Calculated properties

With PBEsol ΔSCF on HSE06 geometries, we obtain for a Si atom (bonded to 2 O at 1.62 to 1.63 Å and 2 N at 1.67 to 1.92 Å; 2.5 Å from the defect's centre; 1.7 Å into the amorphous SiO2 from the interface at the Si face (0001) of 4H-SiC) at an O vacancy (charge +2; 3.9 Å into the amorphous SiO2 from the interface at the Si face (0001) of 4H-SiC) in a stack of 4H-SiC with a nitrided SiO2 dielectric on its polar faces (remark: atoms' shifts narrowly missed their lab check; one small model of the interface; the frozen core made Si's shifts 12% too large in test molecules; includes this model's interface dipole) a final-state (screening) part of the Si 2p shift (relative to the mean line inside the 4H-SiC without the defect) of 0.71 eV.
With PBEsol ΔSCF on HSE06 geometries, we obtain for a Si atom (bonded to 4 O at 1.57 to 1.73 Å; 2.2 Å from the defect's centre; 1.5 Å into the amorphous SiO2 from the interface) at an O vacancy (charge +2; 3.1 Å into the amorphous SiO2 from the interface) in a stack of amorphous ZrO2 on an amorphous SiO2 substrate (remark: atoms' shifts narrowly missed their lab check; one small model of the interface; the frozen core made Si's shifts 12% too large in test molecules) a final-state (screening) part of the Si 2p shift (relative to the mean line inside the amorphous SiO2 without the defect) of -0.25 eV.